- Bi/Ta co-substituted anatase TiO2 with 1 Bi and 1 Ta on the Ti sublattice per 16 f.u., minimum-energy configuration among those examined, no residual stress, sp. gr. P1, anatase parent-cell axes (a ≤ b), monodomain at constant strain and 0 K: r2SCAN+rVV10 with PBEsol's Born charges and ε∞ (remark: this method missed its lab check; the cell is polar, so this may be a frozen ferroelectric's response) avg. static dielectric constant κ 42.7, a-axis static dielectric constant 44.4, b-axis static dielectric constant 57.4, static dielectric constant along c 26.3
- a (001) superlattice of rock-salt MgO and ZnO, 1 and 1 cation planes in turn, stress-free, space group P4/mmm, pseudocubic axes a ≤ b, single domain at 0 K and fixed strain: PBEsol (remark: not checked against measurements; r2SCAN+rVV10 misses the rise in permittivity seen in real (Be,Mg)O films) avg. static dielectric constant κ 16.4, static k value (out of plane) 15.9, a-axis static dielectric constant 16.6, b-axis static dielectric constant 16.6, static dielectric constant along c 15.9
- Y-V co-doped m-HfO2 (P21/c), 6.25 cat% Y and 6.25 cat% V, zero pressure, one Hf28Y2V2O64 SQS: PBEsol average clamped static dielectric constant 21.2, ε_min^S (static, smallest principal value) 16.1, middle eigenvalue of the static dielectric tensor at fixed strain 22.6, maximum principal static dielectric constant, strain-clamped 24.9
- tetragonal (P42/nmc) HfO2 with Ho on 12.5% of the cation sites and compensating vacancies on 3.12% of the O sites, stress-free, one quasi-random Hf28Ho4O62 cell: r²SCAN (remark: the same calculation in r2SCAN+rVV10 missed its lab check; the tetragonal cell is distorted, and is tetragonal only on average; the cell is held, and may deform if free) average clamped static dielectric constant 35.3, ε_min^S (static, smallest principal value) 30.0, middle eigenvalue of the static dielectric tensor at fixed strain 31.8, maximum principal static dielectric constant, strain-clamped 44.3
- tetragonal (P42/nmc) HfO2 with Ba on 6.25% of the cation sites and compensating vacancies on 3.12% of the O sites, clamped to the polar phase's (001) plane at -2% biaxial strain, in its own lowest orientation, one quasi-random Hf30Ba2O62 cell: PBEsol (remark: the same calculation in r2SCAN+rVV10 missed its lab check; the tetragonal cell is distorted, and is tetragonal only on average) average clamped static dielectric constant 26.9, static relative permittivity perpendicular to the film (constant strain, fourfold axis normal to the film) 23.7, ε_min^S (static, smallest principal value) 22.9, middle eigenvalue of the static dielectric tensor at fixed strain 28.2, maximum principal static dielectric constant, strain-clamped 29.5
- (110)-oriented BaTiO3/BaSnO3 perovskite superlattice, 1/1 cation-plane period, relaxed to zero stress, P4mm symmetry, pseudocubic axes a ≤ b, monodomain at 0 K with the strain fixed: PBEsol (remark: the same calculation in r2SCAN+rVV10 missed its lab check) avg. static dielectric constant κ 29.0, static k value (out of plane) 32.6, a-axis static dielectric constant 32.6, b-axis static dielectric constant 32.6, static dielectric constant along c 21.8
- Hf0.25Zr0.75O2, tetragonal, S.G. P42/nmc, 6.25% of cation sites occupied by Si, zero pressure, one Zr23Hf7Si2O64 SQS: HSE06 (remark: the same calculation in r2SCAN+rVV10 missed its lab check; the tetragonal cell is distorted, and is tetragonal only on average) average clamped static dielectric constant 48.6, ε_min^S (static, smallest principal value) 20.0, middle eigenvalue of the static dielectric tensor at fixed strain 49.1, maximum principal static dielectric constant, strain-clamped 76.7
- Tm-doped monoclinic Hf0.5Zr0.5O2 (P21/c) with Tm on 6.25% of cation sites and charge-compensating vacancies on 1.56% of O sites, zero pressure, one Hf15Zr15Tm2O63 SQS: r²SCAN average clamped static dielectric constant 18.4, ε_min^S (static, smallest principal value) 15.7, middle eigenvalue of the static dielectric tensor at fixed strain 19.0, maximum principal static dielectric constant, strain-clamped 20.6
- P42/nmc-phase HfO2 whose cation sites are 6.25% Mg and whose O sites are 3.12% vacant, the vacancies compensating the dopant, Hf30Mg2O62 SQS supercell, one configuration, matched to the polar phase's (111) plane at -2% biaxial strain, own lowest-energy orientation: r²SCAN (remark: the same calculation in r2SCAN+rVV10 missed its lab check; the tetragonal cell is distorted, and is tetragonal only on average) average clamped static dielectric constant 35.4, static permittivity normal to the film at fixed strain, with its fourfold axis at about 55° to the film's normal 38.7, ε_min^S (static, smallest principal value) 16.5, middle eigenvalue of the static dielectric tensor at fixed strain 39.1, maximum principal static dielectric constant, strain-clamped 50.6
- P42/nmc-phase Hf0.25Zr0.75O2 whose cation sites are 3.12% Ba and whose O sites are 1.56% vacant, the vacancies compensating the dopant, zero pressure, one Zr24Hf7BaO63 SQS: PBEsol (remark: the same calculation in r2SCAN+rVV10 missed its lab check; the tetragonal cell is distorted, and is tetragonal only on average) average clamped static dielectric constant 38.1, ε_min^S (static, smallest principal value) 26.9, middle eigenvalue of the static dielectric tensor at fixed strain 40.2, maximum principal static dielectric constant, strain-clamped 47.3
- anatase-phase TiO2 in which carbon replaces 1 of the titanium atoms in 16 formula units, stress-free, space group P1, the ideal anatase cell's axes a ≤ b, single domain at 0 K and fixed strain: LDA (remark: the same calculation in r2SCAN+rVV10 missed its lab check; the cell is polar, so this may be a frozen ferroelectric's response) avg. static dielectric constant κ 37.9, a-axis static dielectric constant 43.8, b-axis static dielectric constant 45.8, static dielectric constant along c 24.2
- tetragonal (P42/nmc) Hf0.5Zr0.5O2 with Al on 6.25% of the cation sites and Cl on 3.12% of the anion sites, stress-free, one quasi-random Hf15Zr15Al2O62Cl2 cell: HSE06 (remark: the same calculation in r2SCAN+rVV10 missed its lab check; the tetragonal cell is distorted, and is tetragonal only on average; the cell is held, and may deform if free) average clamped static dielectric constant 53.1, ε_min^S (static, smallest principal value) 18.4, middle eigenvalue of the static dielectric tensor at fixed strain 55.9, maximum principal static dielectric constant, strain-clamped 84.9
- perovskite BaZrO3 with 1 C for Zr in 8 formula units, stress-free, space group R3m, pseudocubic axes a ≤ b ≤ c, single domain at 0 K and fixed strain: r2SCAN+rVV10 with PBEsol's Born charges and ε∞ (remark: this method missed its lab check; a very soft mode makes the permittivity uncertain along one axis; the cell is polar, so this may be a frozen ferroelectric's response; its symmetry isn't settled) avg. static dielectric constant κ 57.1, a-axis static dielectric constant 57.1, b-axis static dielectric constant 57.1, static dielectric constant along c 57.1
- Gd-doped monoclinic Hf0.75Zr0.25O2 (P21/c) with Gd on 6.25% of cation sites and charge-compensating vacancies on 1.56% of O sites, zero pressure, one Hf23Zr7Gd2O63 SQS: HSE06 average clamped static dielectric constant 17.4, ε_min^S (static, smallest principal value) 15.1, middle eigenvalue of the static dielectric tensor at fixed strain 17.9, maximum principal static dielectric constant, strain-clamped 19.4
- polar orthorhombic (Pca21) Hf0.5Zr0.5O2 with N on 3.12% of the anion sites and compensating vacancies on 1.56% of the O sites, (111) film at -2% biaxial strain, one quasi-random Hf16Zr16O61N2 cell: r²SCAN (remark: not checked against measurements) average clamped static dielectric constant 22.5, εzz^S (static, z along the film normal) 23.8, orientationally averaged ε∞ 4.96, low-frequency dielectric constant along [100], the long axis, at constant strain 19.7, ε22(0), electronic plus ionic, at fixed strain 23.5, εcc(0) at fixed strain, c being the polar axis 24.4
- tetragonal (P42/nmc) HfO2 with Pr on 18.8% of the cation sites and compensating vacancies on 4.69% of the O sites, stress-free, one quasi-random Hf26Pr6O61 cell: LDA (remark: the same calculation in r2SCAN+rVV10 missed its lab check; the tetragonal cell is distorted, and is tetragonal only on average; nearer to cubic than to tetragonal) average clamped static dielectric constant 28.4, ε_min^S (static, smallest principal value) 24.1, middle eigenvalue of the static dielectric tensor at fixed strain 28.0, maximum principal static dielectric constant, strain-clamped 33.1
- P42/nmc-phase Hf0.5Zr0.5O2 whose cation sites are 12.5% Y and whose anion sites are 6.25% F, zero pressure, one Hf14Zr14Y4O60F4 SQS: PBEsol (remark: the same calculation in r2SCAN+rVV10 missed its lab check; the tetragonal cell is distorted, and is tetragonal only on average; the cell is held, and may deform if free; linear only in small fields; functionals disagree widely; the atoms moved further after the cell was relaxed, which leaves some stress) average clamped static dielectric constant 31.2, ε_min^S (static, smallest principal value) 21.1, middle eigenvalue of the static dielectric tensor at fixed strain 32.8, maximum principal static dielectric constant, strain-clamped 39.6
- ZrO2 in the monoclinic P21/c phase, Al substituting on 6.25% of cation sites and Cl on 3.12% of anion sites, zero pressure, one Zr30Al2O62Cl2 SQS: r2SCAN+rVV10 average clamped static dielectric constant 19.4, ε_min^S (static, smallest principal value) 16.5, middle eigenvalue of the static dielectric tensor at fixed strain 20.2, maximum principal static dielectric constant, strain-clamped 21.7
- Y/V co-doped tetragonal HfO2 (P42/nmc) with 3.12% Y and 3.12% V on the cation sites, zero pressure, one Hf30YVO64 SQS: r2SCAN+rVV10 (remark: this method missed its lab check; the tetragonal cell is distorted, and is tetragonal only on average; the cell is held, and may deform if free; linear only in small fields) average clamped static dielectric constant 35.5, ε_min^S (static, smallest principal value) 19.1, middle eigenvalue of the static dielectric tensor at fixed strain 38.6, maximum principal static dielectric constant, strain-clamped 48.8